Calculated properties

## Ti-Co-Cu-Al compound TiCoCuAl [F$\bar{4}$3m], zinc substituting for copper (Zn$_{\mathrm{Cu}}$), substituted fraction x = 1/8
LDA results
remark: doubtful: it includes the strain energy of another functional's geometry
substitution energy E$_{sub}$: 0.06 eV

## Mg-Pt-Ag compound Mg$_{4}$Pt$_{2}$Ag [R$\bar{3}$m], cadmium substituting for silver (Cd$_{\mathrm{Ag}}$), substituted fraction x = 1/4
HSE06 results
remark: doubtful: it includes the strain energy of another functional's geometry
substitution energy E$_{sub}$: 0.05 eV

## cadmium hafnium tin oxide (Cd$_{2}$HfSnO$_{6}$) [R3], aluminum substituting for tin (Al$_{\mathrm{Sn}}$), substituted fraction x = 1/4
r2SCAN+rVV10 results
remark: doubtful: it includes the strain energy of another functional's geometry
substitution energy E$_{sub}$: -0.92 eV

## titanium carbide (Ti$_{8}$C$_{5}$) [R$\bar{3}$m], manganese substituting for titanium (Mn$_{\mathrm{Ti}}$) (3-fold site), substituted fraction x = 1/16
MACE-MPA-0 (machine-learned potential) results
substitution energy E$_{sub}$: 1.05 eV

## Ti-Ta-Mo compound TiTa$_{2}$Mo [Immm], tungsten substituting for tantalum (W$_{\mathrm{Ta}}$), substituted fraction x = 1/18
PET-OMat-S (machine-learned potential) results
substitution energy E$_{sub}$: -0.11 eV

## vanadium gallium carbide (V$_{2}$GaC) [P6$_{3}$/mmc], sulfur substituting for carbon (S$_{\mathrm{C}}$), substituted fraction x = 1/8
r2SCAN results
substitution energy E$_{sub}$: 1.47 eV

## cadmium zinc sulfide (Cd$_{2}$Zn$_{3}$S$_{5}$) [C2], aluminum substituting for zinc (Al$_{\mathrm{Zn}}$) (site 2 of 2), substituted fraction x = 1/9
vdW-DF-cx results
remark: doubtful: it includes the strain energy of another functional's geometry
substitution energy E$_{sub}$: 0.68 eV

## scandium indium nitride (ScInN$_{2}$) [Pmma], carbon substituting for nitrogen (C$_{\mathrm{N}}$) (next to 5 In and 1 Sc), substituted fraction x = 1/16
r2SCAN+rVV10 results
substitution energy E$_{sub}$: 3.44 eV

## MoWS$_{2}$Se$_{2}$ [Pmm2], fluorine substituting for sulfur (F$_{\mathrm{S}}$) (next to 1 Mo and 2 W), substituted fraction x = 1/8
r2SCAN+rVV10 results
substitution energy E$_{sub}$: -0.28 eV

## Al$_{2}$GaP$_{2}$Sb [I$\bar{4}$m2], indium substituting for gallium (In$_{\mathrm{Ga}}$), substituted fraction x = 1/5
SevenNet-l3i5 (machine-learned potential) results
substitution energy E$_{sub}$: 0.20 eV

## Ir-Al compound Ir$_{7}$Al [Fm$\bar{3}$m], mercury substituting for aluminum (Hg$_{\mathrm{Al}}$), substituted fraction x = 1/4
HSE06 results
substitution energy E$_{sub}$: 3.97 eV

## FeCo3Si4 [R3], Ge substituting for Si (next to 6 Co, 1 Fe and 6 Si), 1 in 16
PBEsol results
substitution energy E$_{sub}$: 1.00 eV